DFT results

RPBE on rescaled r²SCAN geometries gives a freestanding 0.78 nm thick membrane with (111) surface orientation, made of ruthenium aluminide (Pm-3m, #221) (9 atomic layers, Al-terminated on both sides, ordered H adlayer of 6.5 atoms/nm² on the top surface, T = 300 K, transport along [10-1]) (remark: not checked against measurements) a ballistic conductance per width of 5.80 G₀/nm, a ballistic conductance per cross-sectional area of 0.572 ×10¹⁵ S/m², a ratio to the bulk's ballistic conductance per area of 0.431, a ratio to the bulk's conductivity (at the same constant relaxation time) of 0.270 and a ratio to the clean film's ballistic conductance (along the same crystal direction) of 1.13.

r²SCAN-D4//PBE0-D3(BJ) gives the gas-phase reaction Sr(OtBu)2 → Sr(OH)(OtBu) + Me2C=CH2 (remark: not checked against measurements) a reaction enthalpy at 298 K of 66.4 kJ/mol.

scalar-relativistic r²SCAN predicts that an isolated Mg⁰–Cs⁰ atom pair (minimum-energy electronic state among those found) has an energy of the next electron configuration found above the lowest (2 Å apart) of 0.42 eV, an energy of the next electron configuration found above the lowest (2.2 Å apart) of 0.59 eV, an energy of the next electron configuration found above the lowest (2.4 Å apart) of 0.57 eV, an energy of the next electron configuration found above the lowest (2.6 Å apart) of 0.43 eV, an energy of the next electron configuration found above the lowest (2.8 Å apart) of 0.27 eV and an energy of the next electron configuration found above the lowest (3 Å apart) of 0.10 eV.

r²SCAN+rVV10 on rescaled PBEsol geometries predicts that atomic oxygen adsorbed on the (111) surface of nickel (Fm-3m, #225) (close-packed A step (square microfacet), unreconstructed vicinal (557) surface, terrace width 12.0 Å, one O per 7.3 Å of step length) (remark: not checked against measurements; a single point with large forces left, so relaxing it would change the energy) has a binding energy to the step (from its best terrace site to its best step site, positive if it gathers at steps) of 0.17 eV, a change in the step energy per length (on moving the O from the terrace to the step) of -23 meV/Å, a log10 of the ratio of its best step site's occupancy to its best terrace site's (dilute Boltzmann estimate at 25 °C) of 2.9, a log10 of the ratio of its best step site's occupancy to its best terrace site's (dilute Boltzmann estimate at 200 °C) of 1.8 and a log10 of the ratio of its best step site's occupancy to its best terrace site's (dilute Boltzmann estimate at 400 °C) of 1.3.

scalar-relativistic r²SCAN gives an isolated pair of neutral Os atoms (lowest electronic state found, spin-unrestricted) an expectation value of S² (1.6 Å apart) of 2.01, an expectation value of S² (1.8 Å apart) of 2.02 and an expectation value of S² (2 Å apart) of 6.05.

RPBE on rescaled r²SCAN geometries predicts that a pair of substitutional Si and P atoms on the Cu sublattice of copper (Fm-3m, #225) (supercell, N_sites = 108) (remark: the same calculation in r2SCAN missed its lab check on indium's pairs in Cu and Ag; may not be converged with the k-mesh) has a binding energy (of the most stable configuration found, positive if they attract) of 0.022 eV.

r²SCAN-D4//ωB97X-D3(BJ) predicts that gaseous Ir(Me-amd)(C2H4)2 (name: (N,N'-dimethylacetamidinato)bis(ethylene)iridium) (remark: not checked against measurements) has a vertical ionization energy of 6.75 eV, an adiabatic ionization energy of 6.43 eV, an adiabatic electron affinity of 0.02 eV and an anion vertical detachment energy of 1.84 eV.

r²SCAN ΔSCF on r²SCAN+rVV10 geometries gives an O atom (bonded to C, and to Hf of the surface) of intact adsorbed acetone on hydroxylated monoclinic HfO2(-111), with 2.3 terminal OH and 2.3 bridging OH per nm² (coverage 0.76 per nm²) (remark: its lab check passed, but had no case like this; a bond of the surface opens) a core-level O 1s binding energy (from the vacuum level of the adsorbate-free surface, calibrated to one measured line) of 536.02 eV, a core-level O 1s binding-energy shift (relative to the substrate's own line) of 0.82 eV, an initial-state part of the O 1s shift (relative to the substrate's own line) of -0.03 eV and a final-state (screening) part of the O 1s shift (relative to the substrate's own line) of 0.85 eV.

r²SCAN + transition-state theory with r²SCAN vibrations gives titanium trialuminide (I4/mmm, #139) (off-stoichiometric, +0.2 at.% Al, Strukturbericht D0_22) (remark: this method missed its lab check on diffusion in compounds) a Arrhenius activation energy at 300 °C of the net-transport (not tracer) diffusivity of whole formula units (in the basal plane) of 3.35 eV, a log10 of the net-transport (not tracer) diffusivity of whole formula units in cm²/s at 100 °C (in the basal plane) of -46.9, a log10 of the net-transport (not tracer) diffusivity of whole formula units in cm²/s at 300 °C (in the basal plane) of -31.1, a log10 of the net-transport (not tracer) diffusivity of whole formula units in cm²/s at 400 °C (in the basal plane) of -26.7, a prefactor of the net-transport (not tracer) diffusivity of whole formula units (in the basal plane) of 0.03 cm²/s and an activation volume of the net-transport (not tracer) diffusivity of whole formula units (in the basal plane) of 0.87 atomic volumes.

HSE06 on r²SCAN+rVV10 geometries predicts that ML GeS (structure type: SnS) (+2% zigzag strain, transverse lattice parameter fixed, optimized from a polar starting geometry) (remark: not checked against measurements) has a valence band maximum relative to the vacuum above (at Γ) of -5.560 eV and a conduction band minimum relative to the vacuum above (at 0.77 of the way from Γ to Y) of -3.078 eV.

a collision-limit estimate on PBE0-D3(BJ) gives the gas-phase reaction BHEt2 → BEt2 + H (remark: not checked against measurements) a log10 of an upper bound on the high-pressure rate constant in s⁻¹ (200 °C) of -28.9, a log10 of an upper bound on the high-pressure rate constant in s⁻¹ (300 °C) of -20.9 and a log10 of an upper bound on the high-pressure rate constant in s⁻¹ (400 °C) of -15.3.

r²SCAN+rVV10 gives an adatom of Au on free-standing monolayer PdS2 (pentagonal) a most stable charge with Fermi level in mid gap of 0.00 e.